Computed values

formula  system  method  remark  result
amorphous SiO2 with 4.1 OH/nm²  reaction C4H7O2* + H* → C3H8 + CO2* at a full inhibitor layer of butanoic acid (bound by nPrCOOH + OH* → C4H7O2* + H2O; 3.4 per nm²), lateral cell area: 1.45 nm²  HSE06-D3(BJ)//r2SCAN+rVV10  r2SCAN+rVV10 missed its lab check on layers' densities and losses; one patch of a glass that a learned potential made; the gaseous product is hardly bound there; the slab has a lower form  energy of reaction to the adsorbed products 2.99 eV
reaction Ru(PhEt)(chd)* + O* → Ru(cyclo[C(CHCH3)CHCHCHCHCH])(chd)* + OH* on Ru(0001)  PhEt: ethylbenzene, chd: 1,3-cyclohexadiene  RPBE//rev-vdW-DF2  this method puts whole depositions too far uphill  ΔE of reaction with adsorbates at infinite separation -0.70 eV
surface reaction MoOF_ads → MoO_ads + F_ads on single-crystal Mo(111)  -  r2SCAN+rVV10//rev-vdW-DF2  this method puts whole depositions too far uphill  ΔE of reaction with adsorbates at infinite separation 0.40 eV
the reaction Rh(Cp)* + O* → Rh* + cyclo[CH(O)CHCHCHCH]* on Rh(211)  -  optB88-vdW//rev-vdW-DF2  this method puts whole depositions too far uphill  ΔE of reaction with adsorbates at infinite separation 1.00 eV